{"formula": "wurtzite AlN", "sg": "P63mc", "case": "vanadium (V, which isn't a vacancy) on Al's site, charge -1, spin 3/2, about C1 symmetry, nucleus: Al with 4 N at 1.84 to 1.90 Å, 3.13 Å from the atom with the most spin", "xc": "hybrid DFT (HSE06)", "e²qQ/h of ²⁷Al [MHz]": -3.99, "EFG asymmetry parameter η": 0.66, "∫(ρ↑ − ρ↓) dV over the atom's Voronoi cell [electrons]": 0.008, "s-orbital spin population in the atom's PAW sphere [electrons]": 0.002, "N_p↑ − N_p↓ in the atom's PAW sphere [electrons]": 0.002, "d-orbital spin population in the atom's PAW sphere [electrons]": 0.001}